Calculated properties

* tetragonal copper aluminum diselenide (CuAlSe<sub>2</sub>) [P4<sub>2</sub>/m], neutral Se-site vacancy, simulation box of 32 atoms: PBEsol calculated widest gap near the Fermi level 2.001 eV, calculated gap between filled and empty levels 2.001 eV [measured: undoped CuAlSe2 (chalcopyrite, I-42d): band gap = 2.65 eV (110 K)]
* β-yttrium disilicate [C2/m], Y-site La, 1 out of 6: GW (G₀W₀@PBE) calculated widest gap near the Fermi level 7.333 eV, calculated gap between filled and empty levels 7.333 eV